Formula & Space group & Theory & V/N [A^3/atom] \\
\hline
Ba2LaBiO6 & C2/m & GGA-PBEsol & 16.7 \\